Simulation summary

With r2SCAN, we obtain for cubic Co12Ni10PtB6 in Fm-3m a density of 9.09 g/cm³, an energy above competing phases of 86 meV/atom, a cohesive energy of 5.14 eV/atom and a states at Fermi level of 1.04 per eV per atom.
Calculations on orthorhombic MnRh3Sb4 in Pmna with r2SCAN+rVV10 yield a magnetic moment of 0.00 μB/atom.
Calculations on rhombohedral HfTi8PbSi2C6 in R3m with r2SCAN yield a magnetic moment of 0.00 μB/atom.
Calculations on a monoclinic rubidium metaphosphate(101) slab in C2/c with r2SCAN yield a surface energy of 0.09 J/m2.
With PBEsol, we obtain for Ti8MnAl7 in I4/mmm a volume of 15.4 Å³/atom.
With r2SCAN, we obtain for monoclinic BaRh2SiS6 in Cc a formation energy of -1.06 eV/atom.
With r2SCAN, we obtain for orthorhombic AlRhZrO5 in Pca21 a volume of 11.3 Å³/atom.
With r2SCAN+rVV10, we obtain for trigonal BiSc2AlTe5 in P3m1 a volume of 30.8 Å³/atom.